crystal & space group & method & result \\
\hline
CeIrI & P-3m1 & r²SCAN+rVV10 & states at the Fermi level per eV per atom of its element (Ce 5d) 0.10; states at the Fermi level per eV per atom of its element (Ce 4f) 0.80; states at the Fermi level per eV per atom of its element (Ir 5d) 0.15; states at the Fermi level per eV per atom of its element (I 5p) 0.026 \\
Hf5Rh4Pd & P4/mmm & r2SCAN meta-GGA & states at the Fermi level per eV per atom of its element (Hf 5d) 0.72; states at the Fermi level per eV per atom of its element (Rh 4d) 0.54; states at the Fermi level per eV per atom of its element (Pd 4d) 0.23 \\
triclinic Ni$_3$ZnSi$_2$ & P1, triclinic & r2SCAN meta-GGA & states at the Fermi level per eV per atom of its element (Ni 3d) 0.35; states at the Fermi level per eV per atom of its element (Zn 3d) 0.009; states at the Fermi level per eV per atom of its element (Si 3p) 0.26 \\
Ca3Zn4Ge4 & Immm & r2SCAN meta-GGA & states at the Fermi level per eV per atom of its element (Ca 3d) 0.32; states at the Fermi level per eV per atom of its element (Zn 3d) 0.008; states at the Fermi level per eV per atom of its element (Ge 4s) 0.010; states at the Fermi level per eV per atom of its element (Ge 4p) 0.21 \\
orthorhombic LaNi$_5$P$_2$ & Immm, orthorhombic & r2SCAN meta-GGA & states at the Fermi level per eV per atom of its element (La 5d) 0.45; states at the Fermi level per eV per atom of its element (La 4f) 0.069; states at the Fermi level per eV per atom of its element (Ni 3d) 0.76; states at the Fermi level per eV per atom of its element (P 3p) 0.43 \\
tetragonal Rh$_3$IrPt$_4$ & I4/mmm, tetragonal & r2SCAN meta-GGA & states at the Fermi level per eV per atom of its element (Rh 4d) 1.70; states at the Fermi level per eV per atom of its element (Ir 5d) 1.43; states at the Fermi level per eV per atom of its element (Pt 5d) 1.25 \\
tetragonal CoAl$_2$ & I4/mmm, tetragonal & r2SCAN meta-GGA & states at the Fermi level per eV per atom of its element (Co 3d) 0.43; states at the Fermi level per eV per atom of its element (Al 3p) 0.049 \\
trigonal NaCaMnBr$_6$ & P312, trigonal & r²SCAN+U+rVV10 & states at the Fermi level per eV per atom of its element (Ca 3d) 0.041; states at the Fermi level per eV per atom of its element (Mn 3d) 1.42; states at the Fermi level per eV per atom of its element (Br 4p) 0.85 \\
Sr3Pt8Bi & R3m & r2SCAN meta-GGA & states at the Fermi level per eV per atom of its element (Sr 4d) 0.22; states at the Fermi level per eV per atom of its element (Pt 5d) 0.46; states at the Fermi level per eV per atom of its element (Bi 6s) 0.013; states at the Fermi level per eV per atom of its element (Bi 6p) 0.96 \\
orthorhombic FeCo$_6$Rh & Amm2, orthorhombic & r2SCAN meta-GGA & states at the Fermi level per eV per atom of its element (Fe 3d) 0.43; states at the Fermi level per eV per atom of its element (Co 3d) 0.52; states at the Fermi level per eV per atom of its element (Rh 4d) 0.45 \\
monoclinic Cr$_5$Te$_2$Se$_6$ & C2/m, monoclinic & r2SCAN meta-GGA & states at the Fermi level per eV per atom of its element (Cr 3d) 0.19; states at the Fermi level per eV per atom of its element (Te 5s) 0.011; states at the Fermi level per eV per atom of its element (Te 5p) 0.31; states at the Fermi level per eV per atom of its element (Se 4p) 0.18 \\
monoclinic Y$_2$PdGa$_2$ & C2/m, monoclinic & r2SCAN meta-GGA & states at the Fermi level per eV per atom of its element (Y 4d) 0.63; states at the Fermi level per eV per atom of its element (Pd 4d) 0.19; states at the Fermi level per eV per atom of its element (Ga 4s) 0.021; states at the Fermi level per eV per atom of its element (Ga 4p) 0.48 \\